Calculated properties

[r2SCAN+SOC] InPd4Bi2Sb in Imm2 (remark: doubtful: it includes the strain energy of another functional's geometry): ΔH_mix relative to InPd4Sb3 (Imm2) and InPd4Bi3 (Imm2) = -1.030 meV per atom